Computed values

We ran PET-OMat-S (machine-learned potential) on Nb4Ni3PtSi8 in I-42m and found that its enthalpy of formation is -0.55 eV atom⁻¹.
When CaTiF$_{6}$ in R$\bar{3}$ is calculated with RPA@r²SCAN (remark: doubtful: it includes the strain energy of another functional's geometry), the enthalpy of formation is -3.74 eV atom⁻¹.
When LiLuTe2 in R-3m is calculated with PBEsol, the enthalpy of formation is -1.24 eV atom⁻¹.
When Ba$_{4}$SbTe$_{2}$I in I4/mmm is calculated with mBEEF, the enthalpy of formation is -1.86 eV atom⁻¹.
We ran vdW-DF-cx on HfZrMoS$_{6}$ in P$\bar{3}$1c (remark: doubtful: it includes the strain energy of another functional's geometry) and found that its enthalpy of formation is -1.42 eV atom⁻¹.
We ran N12 on K$_{2}$PbMnV$_{2}$O$_{8}$ in P$\bar{3}$m1 (remark: doubtful: it includes the strain energy of another functional's geometry) and found that its enthalpy of formation is -1.93 eV atom⁻¹.
We ran PBEsol on Cr$_{2}$Ru$_{5}$Rh$_{5}$ in P$\bar{4}$m2 and found that its enthalpy of formation is 0.04 eV atom⁻¹.
When AgNi$_{3}$Sn$_{3}$ in Cm is calculated with PBEsol, the enthalpy of formation is -0.17 eV atom⁻¹.
We ran LDA on Ba$_{2}$Au$_{4}$InSi$_{3}$ in P$\bar{4}$m2 and found that its enthalpy of formation is -0.54 eV atom⁻¹.
When Ti$_{3}$In in P4/mmm is calculated with r²SCAN, the enthalpy of formation is -0.14 eV atom⁻¹.
We ran LDA on CsNbCl$_{3}$ in P6$_{3}$/mmc (remark: doubtful: it includes the strain energy of another functional's geometry) and found that its enthalpy of formation is -1.65 eV atom⁻¹.
When Hf$_{2}$Si$_{6}$C$_{7}$Ge in R3m is calculated with r²SCAN, the enthalpy of formation is -0.08 eV atom⁻¹.